Computed values

SevenNet-0 (machine-learned potential) run on Au2AgCu2In (space group P3m1, No. 156) finished: ΔEf = 0.02 eV atom⁻¹
r2SCAN run on C6H8Cl2N2Ni (space group P2/c, No. 13), at 4.5 GPa finished: calculated band gap Eg = 1.09 eV
TPSS run on MnCoPtAl (space group F-43m), -1% biaxial strain in the (110) plane finished: net magnetization = 1.25 Bohr magnetons per atom
MACE-MPA-0 (machine-learned potential) run on Li5PSe (space group P4/mmm, No. 123) finished: shear modulus (VRH average) = 30.95 GPa, Young's modulus (Voigt–Reuss–Hill average) = 74.50 GPa, elastic stiffness constant C11 = 94.27 GPa, elastic stiffness constant C12 = 1.24 GPa, elastic stiffness constant C13 = 30.22 GPa, elastic stiffness constant C33 = 65.01 GPa
PET-MAD-S 1.6 (machine-learned potential) run on LiNaBi2S4 (space group P2/m, No. 10) finished: B0 = 44 GPa
r2SCAN+rVV10 run on MoSn2S5Se (space group P3m1, No. 156) finished: ΔEf = -0.54 eV atom⁻¹
r2SCAN+D3(BJ) run on TiScBr6 (space group R-3, No. 148) finished: spin polarization near the Fermi level = 100 %, maximum spin magnetic moment on a single atom = 0.927 Bohr magnetons
MACE-MPA-0 (machine-learned potential) run on BeHgPbSe4 (space group Ama2, No. 40) finished: ΔEf = -0.28 eV atom⁻¹
PBEsol run on SrCaFeN2 (space group C2/m) (remark: not the ground state) finished: calculated band gap Eg = 0.00 eV
revTPSS run on ilmenite-type ZnGeO3 (space group R-3, No. 148) finished: calculated direct band gap = 2.727 eV
SCAN run on CsAsCl6 (space group F-43m, No. 216) finished: volume per atom = 33.3 Å³/atom
r2SCAN run on Pb3ZrTi2O9 (space group P4/mmm, No. 123) finished: ΔEf = -2.60 eV atom⁻¹
LDA run on Ga2In2B2AsSb5 (space group Pmm2), at 3 GPa finished: near-Fermi-level density of states (DOS, window half-width ≈ 0.4 eV) = 0.055 states/eV per atom
AM05 run on Mg2SiSe4 (space group P-3m1, No. 164) finished: calculated band gap Eg = 1.24 eV
AM05 run on ScAgSe2 (space group P-3m1), +2.25% biaxial strain in the (10-10) plane, other dimensions held (remark: doubtful) finished: electron band mass = 0.51 m0
PBEsol run on Fe3CoPt2 (space group P2/m, No. 10), -1.2% biaxial strain in the (010) plane (remark: doubtful) finished: strain-induced change in total energy = 4.377 meV/atom